DFT results

We ran PBEsol on La2NiSnO6 (P4/mmm) (under an applied pressure of 1.5 GPa) and found that its D(E) averaged from about 0.2 eV below to about 0.2 eV above E_F is 0.156 states/eV per atom, its spin polarization near E_F is 9.44 % and its largest local magnetic moment (spin contribution) is 0.431 μB.
When Ta3Ag (Pm-3n) is calculated with HSE06, the D(E) averaged from about 0.2 eV below to about 0.2 eV above E_F is 1.028 states/eV per atom.
We ran r2SCAN on Mn2Fe2Ni3 (R3m) and found that its D(E) averaged from about 0.2 eV below to about 0.2 eV above E_F is 0.741 states/eV per atom, its spin polarization near E_F is -31.92 % and its largest local magnetic moment (spin contribution) is 2.995 μB.
We ran r2SCAN on Ru5Rh3 (Im-3m) (using the Ru5Co3 cell parameters) and found that its D(E) averaged from about 0.2 eV below to about 0.2 eV above E_F is 1.337 states/eV per atom, its spin polarization near E_F is -12.50 % and its largest local magnetic moment (spin contribution) is 1.269 μB.
When Fe2Si (P-62m) is calculated with PBEsol, the D(E) averaged from about 0.2 eV below to about 0.2 eV above E_F is 0.683 states/eV per atom, the spin polarization near E_F is -53.68 % and the largest local magnetic moment (spin contribution) is 2.172 μB.
We ran OFR2 on Mo2RhNi (Pmmn) and found that its D(E) averaged from about 0.2 eV below to about 0.2 eV above E_F is 0.667 states/eV per atom.
We ran r2SCAN on FeMn2Ni (P2/m) and found that its D(E) averaged from about 0.2 eV below to about 0.2 eV above E_F is 1.225 states/eV per atom, its avg. Fermi velocity v_F is 2.290 10⁵ m/s, its spin polarization near E_F is 1.12 % and its largest local magnetic moment (spin contribution) is 2.803 μB.
We ran r²SCAN+D3(BJ) on NbTi2S2Se4 (P3m1) and found that its D(E) averaged from about 0.2 eV below to about 0.2 eV above E_F is 0.398 states/eV per atom.
When UPdSn (P6/mmm) is calculated with r2SCAN, the D(E) averaged from about 0.2 eV below to about 0.2 eV above E_F is 0.943 states/eV per atom, the isotropic shear modulus μ (Hill approximation) is 52.51 GPa, the Young's modulus (Voigt–Reuss–Hill average) is 137.2 GPa, the total-energy difference E − E_P63/mmc is 277.9 meV atom⁻¹, the Poisson's ratio from the Hill-averaged bulk and shear moduli is 0.307 and the speed of sound (longitudinal, polycrystalline) is 3.885 km/s.
We ran PBEsol on Y2RePt3Si4 (P-4m2) ((001) in-plane biaxial strain of +4.5%, no out-of-plane cell relaxation) and found that its D(E) averaged from about 0.2 eV below to about 0.2 eV above E_F is 0.393 states/eV per atom, its total energy per atom referenced to zero strain is 74.95 meV atom⁻¹ and its mean in-plane stress σ_∥ (positive = tensile) is 14.29 GPa.
We ran r2SCAN on CuSiNS (R3m) and found that its D(E) averaged from about 0.2 eV below to about 0.2 eV above E_F is 0.121 states/eV per atom.
We ran PBEsol on EuNi (Cmcm) (remark: doubtful: the average over energy may be far from the value at the Fermi level itself, and can even change the other way) and found that its D(E) averaged from about 0.2 eV below to about 0.2 eV above E_F is 3.817 states/eV per atom.